## ordered Ba$_{0.5}$Sr$_{0.5}$ZrO$_{3}$ (#25)
DFT (PBEsol) results
remark: doubtful
mean nearest-neighbour distance: 2.216 angstrom

## ordered Au$_{3}$Ga$_{0.5}$Al$_{0.5}$F$_{6}$ (#166), P = 20 GPa
DFT (PBEsol) results
remark: doubtful: the gap is so narrow that the bands may be crossed or inverted
computed VBM–CBM gap: 0.1 eV

## Sn2GeMgO4, sheet, +1.6% uniaxial strain along a shortest lattice vector, other dimensions held
HSE06@PBE results
remark: doubtful
ionization potential: 5.3 eV

## ordered Si$_{0.5}$Ge$_{0.5}$ (#186), -3% equibiaxial strain in (0001)
Tersoff (force field) results
E$_{strain}$: 25.33 meV/atom
avg. in-plane stress (+ = tension): -6.545 GPa

## HfTa$_{2}$O$_{6}$ (#164), constrained to the HfZr$_{2}$O$_{6}$ lattice
optB86b-vdW+U results
density of electronic states g(E) within roughly 0.2 eV on either side of the Fermi level: 0.414 states/eV per atom

## SnPtS$_{4}$ (#164)
rVV10 results
bulk modulus K: 45 GPa

## lanthanum aluminate (LaAlO$_{3}$) (#74)
LDA (VWN) results
computed VBM–CBM gap: 3.7 eV
observed: LaAlO3 (perovskite): band gap 5.6 eV (d-state bandgap)

## L11 NiCu (R-3m), -1.2% biaxial strain in the (0001) plane
DFT (PBEsol) results
volume per atom: 11 Å³/atom